1. rhombohedral CoSc7Br12 [R-3]: TASK TASK-calculated energy separation between the lowest direct gap and the fundamental gap 0.02 eV
2. Ag2CdSiTe3Se [Cm]: TASK TASK-calculated energy separation between the lowest direct gap and the fundamental gap 0.00 eV
3. monoclinic Ga2AlAsTe3 [Cm]: TASK TASK-calculated energy separation between the lowest direct gap and the fundamental gap 0.15 eV
4. monoclinic Ca3AlN3 [P21/c]: TASK TASK-calculated energy separation between the lowest direct gap and the fundamental gap 0.06 eV